First-principles data

1. NaCuV2O6 [R-3]: r2SCAN computed band gap 0.81 eV